Computed values

Formula; System; Method; Remark; Result
amorphous In-Ga-Zn oxide (In:Ga:Zn = 3:1:2); "O atom (neighbours Zn at 1.98 Å (which has 4 O), Zn at 2.04 Å (4 O), In at 2.18 Å (5 O), In at 2.26 Å (5 O); 2.41 Å from the defect) at an O vacancy (charge +2; the missing O was bonded to 2 In and 1 Zn; nearest metals Zn at 2.2 Å, In at 2.6 Å, In at 2.6 Å, Zn at 2.9 Å and In at 3.1 Å), 1 eV broadening, energy scale calibrated to ZnO's measured peak"; r²SCAN with half a core hole; "not checked against measurements; a learned potential made the glass"; O K-edge peak absorption cross section (single peak) 1.37 Mb
amorphous Ga-Zn oxide (Ga:Zn = 1:1); O atom (neighbours Ga at 1.85 Å (which has 4 O), Zn at 1.92 Å (4 O), Zn at 2.02 Å (4 O)), defect-free, quenched sample 5, 1 eV broadening, energy scale calibrated to ZnO's measured peak; r²SCAN with half a core hole; "not checked against measurements; a learned potential made the glass"; "O K-edge XAS peak cross-section (1st of 3 peaks) 0.78 Mb; maximum cross-section σ_max of O K-edge absorption peak 2 of 3 1.41 Mb; O K-edge XANES peak cross-section (peak 3 of 3) 0.45 Mb"